Simulation summary

DFT-r2SCAN run on ordered SnSi1.5Ge0.5C2 [Cm, #8], neutral point defect Kr_i, 30 atoms per supercell finished: largest shift of a host atom = 1.548 Å
DFT-PBEsol run on ordered Ba0.5Sr0.5TaO3 [P4/mmm, #123] finished: density of states within about 0.4 eV of the Fermi level = 0.233 states/eV per atom
PET-OMAD-S (machine-learned potential) run on (11-20) ordered Hg0.8Zn0.2Se surface [R3m, #160], 6.5-Å-thick slab finished: surface energy = 0.22 J/m²
PET-MAD-S 1.6 (machine-learned potential) run on (1 0 0) ordered Cd0.2Zn0.8S0.2Te0.8 surface [Imm2, #44], 6.5-Å-thick slab finished: surface energy = 0.38 J/m²
DFT-r2SCAN run on PbSbAsO6 [P312] finished: hole mass (harmonic mean over directions) = 0.662 m_e
DFT-PBEsol run on PbSn3O4, neutral point defect V_Pb in a sheet, pure-element reservoirs, 32-atom supercell finished: defect formation energy = 2.49 eV
DFT-r2SCAN run on NiPtFe2 [Cmmm, #65], neutral point defect V_Ni, pure-element reservoirs, 32-atom supercell finished: defect formation energy = 1.74 eV
DFT (LDA) run on PtHfS2Te2 [Pm, #6], 2D slab, 2-layer-thick film finished: calculated band gap = 0.00 eV